First-principles data

Calculations on SiHF3(ads) → SiHF2(ads) + F(ads) on tetragonal MoSi2(110) (Mo/Si termination) with optB88-vdW//rev-vdW-DF2 (remark: the same calculation in rev-vdW-DF2 missed its lab check; it probably has a faster way to split) yield a forward activation barrier from the adsorbed reactant of 1.10 eV and an apparent activation energy relative to the gas-phase reactant of 0.04 eV.
Calculations on the reaction NiCp2* → Ni(Cp)* + (Cp)* on Ni/Si-terminated NiSi(111) precovered with 3.9 I per nm² (simulation cell of 1.54 nm² in the surface plane) with RPBE//rev-vdW-DF2 (remark: the layer rearranges into a higher form than its reference, and a lower one may exist; DFT didn't follow the whole path; the reactant is unbound in this method, so this means little) yield a forward activation barrier from the adsorbed reactant of 1.82 eV.
With RPBE//rev-vdW-DF2, we obtain for the reaction CH3CH(CH3)O* → CH3CHCH3* + O* on N/Ti-terminated TiN(100) a forward activation barrier from the adsorbed reactant of 1.56 eV.
With rev-vdW-DF2, we obtain for decomposition of AlH3(N(CH3)3)* to AlH3* + N(CH3)3* on Rh(111) with a preadsorbed Al layer of 11.9 nm⁻² (simulation cell of 1.01 nm² in the surface plane) (remark: this method missed its lab check on clean surfaces' barriers; the barrier may be too high, as the path starts above the reactants' lowest state; the saddle has no imaginary mode on a rigid slab; the surface itself rearranges; the layer rearranges into a higher form than its reference, and a lower one may exist; the search may have missed a lower arrangement of the layer; the saddle is mainly another motion than the bond's breaking; further bonds break past the saddle) a forward activation barrier from the adsorbed reactant of 0.52 eV and an apparent activation energy relative to the gas-phase reactant of -1.20 eV.